DFT results

- La2Ca3N4 in C2/m, No. 12: r2SCAN meta-GGA average volume per atom 18.9 Å^3/atom